Calculated properties

Q: What does DFT-r2SCAN give for Sr5Ni2Zn5 in C2/m?
A: The states at the Fermi level per eV per atom of its element (Sr 4d) is 0.78, the states at the Fermi level per eV per atom of its element (Ni 3d) is 0.42 and the states at the Fermi level per eV per atom of its element (Zn 3d) is 0.006.

Task: estimate the DFT-r2SCAN result for ErAlGe in Cmcm.
Answer: states at the Fermi level per eV per atom of its element (Er 5d) 0.35, states at the Fermi level per eV per atom of its element (Al 3p) 0.087, states at the Fermi level per eV per atom of its element (Ge 4s) 0.017 and states at the Fermi level per eV per atom of its element (Ge 4p) 0.21

Q: What does DFT-r2SCAN give for YNi4Pd8 in I4/mmm?
A: The states at the Fermi level per eV per atom of its element (Y 4d) is 0.24, the states at the Fermi level per eV per atom of its element (Ni 3d) is 1.09 and the states at the Fermi level per eV per atom of its element (Pd 4d) is 0.47.

Q: What does DFT-r2SCAN give for Mg4InSn5 in P4/mmm?
A: The states at the Fermi level per eV per atom of its element (In 5s) is 0.19, the states at the Fermi level per eV per atom of its element (In 5p) is 0.25, the states at the Fermi level per eV per atom of its element (Sn 5s) is 0.071 and the states at the Fermi level per eV per atom of its element (Sn 5p) is 0.52.

Q: What does DFT-r2SCAN give for Ba3Zn2Ge3 in Cmcm?
A: The states at the Fermi level per eV per atom of its element (Ba 5d) is 0.024, the states at the Fermi level per eV per atom of its element (Zn 3d) is 0.00, the states at the Fermi level per eV per atom of its element (Ge 4s) is 0.004 and the states at the Fermi level per eV per atom of its element (Ge 4p) is 0.018.

Task: estimate the DFT-r2SCAN result for SrSiH in R-3m.
Answer: states at the Fermi level per eV per atom of its element (Sr 4d) 0.21, states at the Fermi level per eV per atom of its element (Si 3p) 0.16 and states at the Fermi level per eV per atom of its element (H 1s) 0.018

Task: estimate the DFT-r2SCAN result for Ta4FeAs in P4/mcc.
Answer: states at the Fermi level per eV per atom of its element (Ta 5d) 0.64, states at the Fermi level per eV per atom of its element (Fe 3d) 0.83, states at the Fermi level per eV per atom of its element (As 4s) 0.020 and states at the Fermi level per eV per atom of its element (As 4p) 0.043

Task: estimate the DFT-r2SCAN result for Sr2MgCu4Ge3 in P-4m2.
Answer: states at the Fermi level per eV per atom of its element (Sr 4d) 0.52, states at the Fermi level per eV per atom of its element (Cu 3d) 0.13, states at the Fermi level per eV per atom of its element (Ge 4s) 0.031 and states at the Fermi level per eV per atom of its element (Ge 4p) 0.53

Q: What does DFT-r2SCAN give for Ti2CoRh in Fm-3m?
A: The states at the Fermi level per eV per atom of its element (Ti 3d) is 0.89, the states at the Fermi level per eV per atom of its element (Co 3d) is 0.21 and the states at the Fermi level per eV per atom of its element (Rh 4d) is 0.28.

Task: estimate the DFT-r2SCAN result for Y2NiZnSi2 in Pmm2.
Answer: states at the Fermi level per eV per atom of its element (Y 4d) 0.73, states at the Fermi level per eV per atom of its element (Ni 3d) 0.56, states at the Fermi level per eV per atom of its element (Zn 3d) 0.015 and states at the Fermi level per eV per atom of its element (Si 3p) 0.33

Task: estimate the DFT-r2SCAN result for Ca2La6CoRu in Fm-3m.
Answer: states at the Fermi level per eV per atom of its element (Ca 3d) 0.41, states at the Fermi level per eV per atom of its element (La 5d) 1.19, states at the Fermi level per eV per atom of its element (La 4f) 0.11, states at the Fermi level per eV per atom of its element (Co 3d) 0.27 and states at the Fermi level per eV per atom of its element (Ru 4d) 0.18

Q: What does DFT-r2SCAN give for Ni3RuIr3 in P63/m?
A: The states at the Fermi level per eV per atom of its element (Ni 3d) is 1.25, the states at the Fermi level per eV per atom of its element (Ru 4d) is 1.05 and the states at the Fermi level per eV per atom of its element (Ir 5d) is 1.00.

Task: estimate the DFT-r2SCAN result for Pt2CuGe4 in R-3m.
Answer: states at the Fermi level per eV per atom of its element (Pt 5d) 0.21, states at the Fermi level per eV per atom of its element (Cu 3d) 0.19, states at the Fermi level per eV per atom of its element (Ge 4s) 0.077 and states at the Fermi level per eV per atom of its element (Ge 4p) 0.35

Task: estimate the r²SCAN+rVV10 result for Cu2GaSnTe4 in I-42m.
Answer: states at the Fermi level per eV per atom of its element (Te 5p) 0.37

Task: estimate the DFT-r2SCAN result for ScPt3Ge2 in C2/m.
Answer: states at the Fermi level per eV per atom of its element (Sc 3d) 0.56, states at the Fermi level per eV per atom of its element (Pt 5d) 0.25, states at the Fermi level per eV per atom of its element (Ge 4s) 0.038 and states at the Fermi level per eV per atom of its element (Ge 4p) 0.31

Q: What does DFT-r2SCAN give for Mn4Fe2P3 in Amm2?
A: The states at the Fermi level per eV per atom of its element (Mn 3d) is 0.54, the states at the Fermi level per eV per atom of its element (Fe 3d) is 0.44 and the states at the Fermi level per eV per atom of its element (P 3p) is 0.16.

Q: What does DFT-r2SCAN give for Sr2Pd3Sn4 in Fmmm?
A: The states at the Fermi level per eV per atom of its element (Sr 4d) is 0.41, the states at the Fermi level per eV per atom of its element (Pd 4d) is 0.25, the states at the Fermi level per eV per atom of its element (Sn 5s) is 0.056 and the states at the Fermi level per eV per atom of its element (Sn 5p) is 0.54.

Q: What does DFT-r2SCAN give for BaLaAu2Zn2 in P-3m1?
A: The states at the Fermi level per eV per atom of its element (Ba 5d) is 0.64, the states at the Fermi level per eV per atom of its element (La 5d) is 0.93, the states at the Fermi level per eV per atom of its element (La 4f) is 0.13, the states at the Fermi level per eV per atom of its element (Au 5d) is 0.044 and the states at the Fermi level per eV per atom of its element (Zn 3d) is 0.005.

Q: What does DFT-r2SCAN give for SrMgIn11 in C2/m?
A: The states at the Fermi level per eV per atom of its element (Sr 4d) is 0.32, the states at the Fermi level per eV per atom of its element (In 5s) is 0.12 and the states at the Fermi level per eV per atom of its element (In 5p) is 0.29.

Q: What does DFT-r2SCAN give for CaLaAuSi3 in Fmmm?
A: The states at the Fermi level per eV per atom of its element (Ca 3d) is 0.36, the states at the Fermi level per eV per atom of its element (La 5d) is 1.20, the states at the Fermi level per eV per atom of its element (La 4f) is 0.069, the states at the Fermi level per eV per atom of its element (Au 5d) is 0.11 and the states at the Fermi level per eV per atom of its element (Si 3p) is 0.20.

Q: What does DFT-r2SCAN give for Pr2AuP2O in C2/m?
A: The states at the Fermi level per eV per atom of its element (Pr 5d) is 0.095, the states at the Fermi level per eV per atom of its element (Au 5d) is 0.027, the states at the Fermi level per eV per atom of its element (P 3p) is 0.059 and the states at the Fermi level per eV per atom of its element (O 2p) is 0.007.

Task: estimate the DFT-r2SCAN result for YPd3As2 in P-3m1.
Answer: states at the Fermi level per eV per atom of its element (Y 4d) 0.55, states at the Fermi level per eV per atom of its element (Pd 4d) 0.40, states at the Fermi level per eV per atom of its element (As 4s) 0.052 and states at the Fermi level per eV per atom of its element (As 4p) 0.45

Task: estimate the DFT-r2SCAN result for La3Co2Cu in P21/c.
Answer: states at the Fermi level per eV per atom of its element (La 5d) 0.60, states at the Fermi level per eV per atom of its element (La 4f) 0.059, states at the Fermi level per eV per atom of its element (Co 3d) 0.52 and states at the Fermi level per eV per atom of its element (Cu 3d) 0.077

Task: estimate the DFT-r2SCAN result for Ba5Si2Te in I4/mcm.
Answer: states at the Fermi level per eV per atom of its element (Ba 5d) 0.81, states at the Fermi level per eV per atom of its element (Si 3p) 0.18, states at the Fermi level per eV per atom of its element (Te 5s) 0.035 and states at the Fermi level per eV per atom of its element (Te 5p) 0.037

Task: estimate the DFT-r2SCAN result for UCuGa in P63/mmc.
Answer: states at the Fermi level per eV per atom of its element (U 6d) 0.40, states at the Fermi level per eV per atom of its element (U 5f) 1.62, states at the Fermi level per eV per atom of its element (Cu 3d) 0.13, states at the Fermi level per eV per atom of its element (Ga 4s) 0.015 and states at the Fermi level per eV per atom of its element (Ga 4p) 0.18

Task: estimate the DFT-r2SCAN result for Cr2FeC2 in Cmcm.
Answer: states at the Fermi level per eV per atom of its element (Cr 3d) 0.81, states at the Fermi level per eV per atom of its element (Fe 3d) 0.96 and states at the Fermi level per eV per atom of its element (C 2p) 0.10

Task: estimate the DFT-r2SCAN result for La3Ag2Ga in P-3m1.
Answer: states at the Fermi level per eV per atom of its element (La 5d) 1.22, states at the Fermi level per eV per atom of its element (La 4f) 0.11, states at the Fermi level per eV per atom of its element (Ag 4d) 0.086, states at the Fermi level per eV per atom of its element (Ga 4s) 0.042 and states at the Fermi level per eV per atom of its element (Ga 4p) 0.46

Task: estimate the DFT-r2SCAN result for TiFeNiIr in Pmmm.
Answer: states at the Fermi level per eV per atom of its element (Ti 3d) 0.41, states at the Fermi level per eV per atom of its element (Fe 3d) 0.83, states at the Fermi level per eV per atom of its element (Ni 3d) 0.37 and states at the Fermi level per eV per atom of its element (Ir 5d) 0.31

Task: estimate the DFT-r2SCAN result for Gd3Mg3HgGa2 in P-62m.
Answer: states at the Fermi level per eV per atom of its element (Gd 5d) 0.57, states at the Fermi level per eV per atom of its element (Gd 4f) 0.027, states at the Fermi level per eV per atom of its element (Hg 5d) 0.008, states at the Fermi level per eV per atom of its element (Ga 4s) 0.007 and states at the Fermi level per eV per atom of its element (Ga 4p) 0.38

Q: What does DFT-r2SCAN give for Ir5In6 in Immm?
A: The states at the Fermi level per eV per atom of its element (Ir 5d) is 0.43, the states at the Fermi level per eV per atom of its element (In 5s) is 0.018 and the states at the Fermi level per eV per atom of its element (In 5p) is 0.18.

Q: What does DFT-r2SCAN give for Fe4Pd15Sn in P4/mmm?
A: The states at the Fermi level per eV per atom of its element (Fe 3d) is 0.30, the states at the Fermi level per eV per atom of its element (Pd 4d) is 0.36, the states at the Fermi level per eV per atom of its element (Sn 5s) is 0.056 and the states at the Fermi level per eV per atom of its element (Sn 5p) is 0.22.

Q: What does DFT-r2SCAN give for LaIr2GaSn in P4/nmm?
A: The states at the Fermi level per eV per atom of its element (La 5d) is 0.87, the states at the Fermi level per eV per atom of its element (La 4f) is 0.12, the states at the Fermi level per eV per atom of its element (Ir 5d) is 0.50, the states at the Fermi level per eV per atom of its element (Ga 4s) is 0.053, the states at the Fermi level per eV per atom of its element (Ga 4p) is 0.73 and the states at the Fermi level per eV per atom of its element (Sn 5s) is 0.061.